Simulation summary

2H-MoTe2, substitutional platinum impurity at the molybdenum site (Pt_{Mo}) by r2SCAN+rVV10 (remark: this charge state isn't settled) → nearest-neighbor Pt-Te distance (charge state 0) 2.67 Å, distance of the Pt atom from the lattice site, charge 0 0.16 Å, nearest-neighbor Pt-Te distance (charge state -1) 2.59 Å, distance of the Pt atom from the lattice site, charge -1 0.76 Å, nearest-neighbor Pt-Te distance (charge state -2) 2.59 Å, distance of the Pt atom from the lattice site, charge -2 0.82 Å